Calculated properties

We ran MACE-MPA-0 (machine-learned potential) on Hg2AsI (space group R3m) and found that its ΔH_f is -0.1 eV per atom. When Ca4Te3Se (space group Pm-3m) is calculated with DFT-r2SCAN (remark: doubtful: it includes the strain energy of another functional's geometry), the ΔH_f is -2.0 eV per atom. When CoAu3 (space group Pm-3m) is calculated with DFT-PBE (remark: not the ground state; doubtful: it includes the strain energy of another functional's geometry), the ΔH_f is 0.3 eV per atom. We ran DFT-PBEsol on Hf2TaC3 (space group I4/mmm) (remark: doubtful: it includes the strain energy of another functional's geometry) and found that its ΔH_f is -0.9 eV per atom.